Computed values

Experimentally, ScN (Fm-3m) has a band gap of 0.9 eV. Calculations on zinc-blende ScN (F-43m) with PBE0 yield a calculated VBM–CBM gap of 4.36 eV.

With r2SCAN meta-GGA, we obtain for hexagonal WN (P6$_{3}$mc) a calculated VBM–CBM gap of 0.00 eV.

In experiments on YTaO4 (phase not stated), the optical gap is 5.0 eV (luminescence excitation spectrum). Calculations on tetragonal YTaO$_{4}$ (I-4m2) with HSE06 hybrid DFT yield a calculated VBM–CBM gap of 3.93 eV.

With HSE06@PBE, we obtain for monoclinic Sn$_{2}$ZnO$_{3}$ (P2$_{1}$/m) a calculated VBM–CBM gap of 1.26 eV.